Calculated properties

Calculations on the reaction SiClI* → SiCl* + I* on Si-terminated tetragonal WSi2(112) with RPBE//rev-vdW-DF2 (remark: the saddle is mainly another motion than the bond's breaking) yield an activation barrier relative to the adsorbed reactant of 0.08 eV.
With r2SCAN+rVV10, we obtain for the reaction O-[C3H9Si]* + Si2Cl6 → O-Si(SiCl3)Cl2* + [C3H9Si]Cl at a full inhibitor layer of (dimethylamino)trimethylsilane (bound by SiMe3(NMe2) + H* → SiC3H9* + C2H7N; 0.7 per nm²) on methylated a-SiO2 (SiOCH model) with 2.8 Si-CH3 and 1.4 OH per nm² (lateral cell area: 1.45 nm²) (remark: an unconfirmed saddle; one patch of a glass that a learned potential made; the slab may have a lower form) a q_Bader of the reacting O atom at the transition state of -1.69 e and a q_Bader of the reacting Cl atom at the transition state of -0.72 e.
Calculations on Ag on Al's site in InAl3P4 (P-43m) (an ordered alloy, with the pure elements as reservoirs) with r2SCAN with HSE06 band edges + a polaron self-interaction correction (remark: not checked against measurements) yield a formation energy with the Fermi level at midgap of 3.12 eV and a favored charge state for the Fermi level at the gap center of -1 e.
Calculations on CH2NC(ads) → CHNC(ads) + H(ads) on CoSi(100) with mixed Co/Si termination with harmonic transition-state theory on r2SCAN+rVV10//rev-vdW-DF2 (remark: the same calculation in rev-vdW-DF2 missed its lab check on barriers; the slab's lower magnetic state isn't used) yield a log₁₀ of the forward rate constant kf (s⁻¹) at 200 °C of 9.3, a log₁₀ of the forward rate constant kf (s⁻¹) at 300 °C of 9.9, a log₁₀ of the forward rate constant kf (s⁻¹) at 400 °C of 10.3 and a log10 of the reverse rate constant in s⁻¹ at 300 °C, per site at unit coverages of 12.0.
Calculations on an In atom (neighbours O at 2.10, 2.15, 2.17, 2.25, 2.27 and 2.54 Å; nearest metal Ga at 3.00 Å; 3.88 Å from the defect) at an O vacancy holding one H (charge 0; as H on metal; the missing O was bonded to 1 In, 1 Ga and 1 Zn; nearest metals Ga at 1.8 Å, Zn at 2.1 Å, In at 2.5 Å, Zn at 2.7 Å and Zn at 3.2 Å) in InGaZnO4 in the amorphous state with r2SCAN (remark: not checked against measurements; a learned potential made the glass; it may ionize in a larger cell; this method's Ga and In couplings were 30 to 70% too small in two measured radicals; the isotropic part lacks core polarization; this form is never the stable one in HSE06) yield a ¹¹⁵In isotropic hyperfine coupling constant of 215 MHz, a principal ¹¹⁵In hyperfine coupling constant of least magnitude of 211 MHz, an intermediate-magnitude principal value of the ¹¹⁵In hyperfine tensor of 212 MHz and a principal value of A(¹¹⁵In) with the largest magnitude of 223 MHz.
With r2SCAN, we obtain for RuAl (ruthenium aluminide) (Pm-3m, No. 221) (relaxed [100] tensile loading at a fixed hydrostatic pressure of 8 GPa, with the pressurized crystal as the stress and strain reference) a bond length d of the most stretched Ru–Ru pair at a tensile strain of 0% of 2.948 Å, a bond length d of the most stretched Ru–Ru pair at a tensile strain of 1% of 2.977 Å, a bond length d of the most stretched Ru–Ru pair at a tensile strain of 2.5% of 3.021 Å, a bond length d of the most stretched Ru–Ru pair at a tensile strain of 5% of 3.095 Å, a bond length d of the most stretched Ru–Ru pair at a tensile strain of 7.5% of 3.169 Å and a bond length d of the most stretched Ru–Ru pair at a tensile strain of 10% of 3.243 Å.
Calculations on the gas-phase dissociative electron attachment e⁻ + AlH2(NHtBu) → AlH(NHtBu) + H⁻ with B2GP-PLYP-D3(BJ)//ωB97X-D3(BJ) (remark: not checked against measurements) yield a reaction threshold energy from thermochemistry at 0 K of 3.04 eV.
With harmonic transition-state theory on RPBE//rev-vdW-DF2, we obtain for CH3CNHCH3* dissociation to CH3CNHCH2* + H* at the (0001) surface of ruthenium a log₁₀ of the forward rate constant kf (s⁻¹) at 200 °C of 4.3, a log₁₀ of the forward rate constant kf (s⁻¹) at 300 °C of 5.8, a log₁₀ of the forward rate constant kf (s⁻¹) at 400 °C of 6.8 and a log10 of the reverse rate constant in s⁻¹ at 300 °C, per site at unit coverages of 6.3.
Calculations on gaseous GeCl3(OAc) (name: (acetato)trichlorogermane) with binary-encounter-Bethe (BEB) theory on Hartree-Fock orbitals with an ωB97M-V threshold (remark: not checked against measurements) yield an electron-impact total ionization cross section (TICS) at 100 eV of 17.3 Å², an electron-impact total ionization cross section (TICS) at 200 eV of 14.0 Å², an electron-impact total ionization cross section (TICS) at 500 eV of 8.32 Å² and an electron-impact total ionization cross section (TICS) at 1000 eV of 5.07 Å².
Calculations on Ge on Si's site in β-Si3N4 (P63/m) (charge 0) with r2SCAN (remark: such values missed their lab check; the frozen core may make Si's shifts 10 to 20% too large) yield a ΔEB(Si 2p) relative to the perfect crystal (initial state, mean of 2 atoms 2.9 Å from the defect centre) of -0.05 eV, a ΔEB(Si 2p) relative to the perfect crystal (initial state, mean of 2 atoms 3.0 Å from the defect centre) of -0.04 eV and a ΔEB(Si 2p) relative to the perfect crystal (initial state, mean of 4 atoms 3.1 Å from the defect centre) of -0.04 eV.
With LC-ωPBE + transition-state theory with a kT/h prefactor, we obtain for a Si dangling bond (backed by three N) near the interface of Si3N4 on the polar faces of GaN (1.0 Å into the amorphous Si3N4 from interface 2, the N face, (000-1), of GaN against Si3N4, total charge 0, reaction: Si• + H2 → Si-H + H) (remark: one path at one site in one model; not checked against measurements) a base-10 logarithm of the zero-point-corrected forward rate in s⁻¹ at 125 °C of 7.4 and a base-10 logarithm of the zero-point-corrected forward rate in s⁻¹ at 400 °C of 9.9.
Calculations on the reaction Ti(CH3CH(CH3)O)3(NH2)* → Ti(CH3CH(CH3)OH)(CH3CH(CH3)O)2(NH)* on N/Ti-terminated TiN(100) with RPBE//rev-vdW-DF2 (remark: no saddle, and the path may rise further) yield a proposed-path barrier height above the adsorbed initial state of 1.49 eV.
Calculations on a La substitutional on Zr (LaZr) in baddeleyite (zirconium dioxide) (charge 0, spin 1/2, about C1 symmetry, nucleus: Zr with 7 O at 2.04 to 2.26 Å, 3.18 Å from the atom with the most spin) with r2SCAN on HSE06 geometries (remark: a lower, rearranged state exists) yield a CQ(⁹¹Zr) of -21.5 MHz and a local spin population from Voronoi analysis of -0.004 electrons.
Calculations on antimony on a phosphorus site at an antiphase domain boundary lying on (110) in GaP (gallium phosphide) (F-43m, No. 216) (laterally displaced from the ideal structure, net charge 0 e (e > 0)) with r2SCAN (VASP) yield a defect relaxation volume away from the fault, in the bulk-like region of 14.0 Å³.
Calculations on one H2 molecule in Al2SiO5 in the amorphous state (transition state at the bottleneck of one cell, in a ring of 3 Al, 3 Si and 6 O atoms, centered 1.74 Å from the nearest atom of the unperturbed glass, shortest contact H–O 2.06 Å) with r2SCAN+rVV10 (remark: a learned potential made the glass) yield a highest harmonic normal-mode frequency of the gas species with the glass network fixed of 4390 1/cm, a rigid-host harmonic frequency ω of guest mode 2 (in descending order of frequency) of 960 1/cm, a 3rd highest harmonic frequency of the guest (host atoms fixed) of 790 1/cm, a 4th highest guest harmonic frequency in the frozen-host approximation of 630 1/cm and a 5th highest guest harmonic frequency in the frozen-host approximation of 230 1/cm.
Calculations on an MFM capacitor at V = 0 (film: Pca21 Hf0.5Zr0.5O2 (111), both electrodes: Ru (0001)) (6 cation planes thick, ordered alloy, hcp Ru strained to fit the film, abrupt single-domain model, polarization counted from cubic fluorite, with W in place of all the outermost cations and 1 O added for each outermost cation at its top interface, polarized away from the top interface) with TASK on r2SCAN+rVV10 geometries (remark: not checked against measurements; the film became distorted at an interface) yield an electric field across the film thickness (negative when opposing the polarisation) of 1.1 MV/cm.
With r2SCAN+rVV10, we obtain for an Al DB with three N back bonds near the Si3N4/Al0.25Ga0.75N interfaces on the polar faces (0.7 Å into the Al0.25Ga0.75N from interface 1, the metal face, (0001), of Al0.25Ga0.75N against Si3N4, total charge 0, reaction: Al-H + H′2 → Al-H′ + HH′) (remark: one path at one site in one model; not checked against measurements) a ΔE_rxn of 0.00 eV.
Calculations on inward transport of oxygen atoms at the (111)-oriented rhodium surface (θ_O = 1.8 atoms/nm², lowest surface minimum → lowest subsurface minimum ≤ 2.15 Å deep) with r2SCAN+rVV10 + harmonic transition-state theory on rescaled rev-vdW-DF2 geometries and vibrations (remark: the slab may have a lower magnetic state) yield a log₁₀(k/s⁻¹) at 200 °C of -23.3, a log₁₀(k/s⁻¹) at 300 °C of -17.0 and a log₁₀(k/s⁻¹) at 400 °C of -12.6.
Calculations on (0001)-oriented wurtzite-type Ga0.67Sc0.33N between N-terminated MoN(0001) electrodes at zero bias (8 cation layers, cation-ordered alloy with the minority species in zigzag chains, NiAs-structured MoN strained into lattice match with the film, sharp-interface monodomain model) with LDA on r2SCAN+rVV10 geometries (remark: the same calculation in HSE06 missed its lab check; an electrode reconstructed) yield a φBn at the interface where P points from the electrode into the film of 2.55 eV, an electron injection barrier at the electrode to which the polarization points of 2.33 eV, a Φp (P pointing away from the interface) of 0.52 eV and a depth of the valence-band maximum below the electrode Fermi level (P toward the interface) of 0.74 eV.
With ωB97M-V/C-PCM//B3LYP-D4, we obtain for the aqueous cleavage of the Ga-O bond of Ga(OH)2(H2O)-OGa(OH)2(H2O) (a cluster model of Ga2O3) by NH3 (3 further explicit waters, etchant at 1 mol/L, a path on which the metal first binds the new group) (remark: this method missed its lab check; the metal has fewer neighbors than in many solids, so may react far more easily than its film; the metal may hold too few waters; ωB97M-V's barriers on metals are below measured ones; forms with a further bridge, which can be much lower, were left out) a maximum Gibbs energy rise from the reactants or any minimum to a later transition state at 25 °C of 40.4 kJ/mol and a log10 of the per-bond transition state theory rate in s⁻¹ at 25 °C in 1 M etchant of 5.7.
Calculations on scission of surface-bound SiH3SiH2 into surface-bound SiH3 and SiH2 on Mo(321) with rev-vdW-DF2 (remark: this method missed its lab check; an adsorbate has partly split; the barrier may be far too high, as the path may not begin at the reactant's lowest pose) yield an activation barrier relative to the adsorbed reactant of 0.69 eV.
Calculations on gaseous SbH2(NEt2) with PBE0-D3(BJ) yield a dipole moment of 0.72 D, an energy of the highest-lying occupied molecular orbital of -6.19 eV, a theoretical HOMO/LUMO gap, ΔEH-L of 5.72 eV, a zero-point vibrational energy of 399.8 kJ/mol, an entropy at 298 K and standard pressure of 399 J/(mol K) and a harmonic wavenumber of the strongest infrared band of 1885 1/cm.
Calculations on the gas-phase ion-pair formation e⁻ + SiMe2F2 → SiMe2F⁺ + F⁻ + e⁻ with ωB97M-V//ωB97X-D3(BJ) (remark: not checked against measurements) yield a reaction threshold energy from thermochemistry at 0 K of 10.32 eV.
Calculations on the cleavage of adsorbed CH3O into adsorbed CH3 and one O adatom on the Si-terminated (021) face of TiSi2 in the C49 structure (lattice constants ordered a < c < b) with optB88-vdW//rev-vdW-DF2 (remark: not checked against measurements) yield a ΔE_rxn (species adsorbed separately) of -1.21 eV.
Calculations on the protolytic elimination of HBr from MoO2Br2 + CH3OH to form MoO2(CH3O)Br in the gas phase with r2SCAN-D4//ωB97X-D3(BJ) (remark: the same calculation in ωB97M-V missed its lab check on activation energies) yield a ΔH‡ (298 K, singlet path, vs. separated reactants) of 20.5 kJ/mol.
Calculations on t-Hf0.5Zr0.5O2 (space group P42/nmc) co-doped with 3.12% Al and 3.12% Sc on cation sites plus 1.56% compensating V_O per O site (zero external stress, random alloy modelled by one Hf15Zr15AlScO63 SQS) with r2SCAN (remark: the same calculation in r2SCAN+rVV10 missed its lab check; the tetragonal cell is distorted, and is tetragonal only on average) yield a tr(ε^S)/3 (static, relative) of 39.0, a lowest principal static dielectric constant at constant strain of 19.8, an intermediate principal clamped static permittivity ε^S of 39.5 and a largest principal static relative permittivity ε^S of 57.7.
Calculations on a P substitutional on Si complexed with the C self-interstitial (P_Si–C_i) in 4H-silicon carbide (4H polytype, charge +1, Cs symmetry, local vibrational mode: the highest of 4, mainly a stretch of C-C) with r2SCAN (remark: the ground state's spin is unsure) yield a change in harmonic wavenumber when the defect's carbon-12 atom is replaced by carbon-13 of -26.4 1/cm and a ¹²C→¹³C isotope shift of the harmonic frequency for one C atom 1.36 Å from the defect's C of -30.4 1/cm.
Calculations on θ-CuAl2(100) (Al-terminated) with one Cl_ads per cell ((Al) subsurface layer 1.09 Å below the top layer as cut, in-plane cell area 115 Å²) with r2SCAN + Boltzmann transport (remark: this method missed its lab check on pure metals; the bare face reconstructs in this cell; includes a change of the whole surface's reconstruction) yield a surface diffuseness 1 − p (0 = fully specular) of 0.475, a one surface's contribution to (ρ − ρ0)d in a thick film, averaged over all current directions of 6.93 μΩ cm nm, a resistivity size-effect coefficient per surface, Δρ × t, thick-film limit, transport along [001] of 5.76 μΩ cm nm, a resistivity size-effect coefficient per surface, Δρ × t, thick-film limit, transport along [010] of 8.11 μΩ cm nm, a diffuse surface scattering cross section per defect of 0.8 Å² and an excess ρ·t over the clean surface for a normalized defect density of 1 nm⁻² of 0.12 μΩ cm nm.
Calculations on a C substitutional on Al complexed with the O self-interstitial (C_Al–O_i) in sapphire (aluminum oxide) (charge 0, spin 1/2, about C1 symmetry, nucleus: Al with 6 O at 1.82 to 2.05 Å, 1.82 Å from the atom with the most spin) with DD-PBE0 on HSE06 geometries (remark: this charge is never the stable one; the isotropic part lacks core polarization) yield an isotropic component of the aluminum-27 hyperfine interaction of -16.4 MHz and a ²⁷Al dipolar hyperfine coupling b (A∥ = a_iso + 2b) of 0.94 MHz.
With LDA, we obtain for a (001) superlattice of perovskite SrTiO3 and CaTiO3 (1 and 1 cation planes in turn, stress-free, space group Pmc21, pseudocubic axes a ≤ b) (remark: not checked against measurements) a length of lattice vector a of 3.820 Å, a lattice constant b of 3.820 Å, a unit cell parameter c of 3.807 Å, a cell volume per formula unit of 55.54 Å³, a mean octahedron–anion–octahedron bond angle of 159.6 degrees and a max(abs(α − 90°), abs(β − 90°), abs(γ − 90°)) of 0.3 degrees.
Calculations on a free-standing (101) film of 6 cation layers cut from tetragonal (P42/nmc) HfO2 (indexed on a 3.6 × 3.6 × 5.2 Å cell, bare, doped with 1 Al for Hf and 1 interstitial H per 45 Å² cell, dopants in the second cation layer) with PBEsol on r2SCAN+rVV10 geometries (remark: the same calculation in r2SCAN+rVV10 missed its lab check; the doped film is only metastable; the doped film is only metastable with the dopants in the middle) yield an Al segregation energy with respect to the middle of the slab (negative values favor segregation) of -0.396 eV per Al.
Calculations on an intermediate of the gas-phase ligand exchange Ni(CH2CHCH2)Cp + AlCl3 → Ni(CH2CHCH2)Cl + AlCpCl2 (singlet, with both the old and the new bonds) with ωB97X-D3(BJ) (remark: spin-contaminated) yield an Al–C separation for the bond created by the reaction of 2.03 Å and a bond order (Mayer) of the Al–C bond formed on going from reactants to products of 0.94.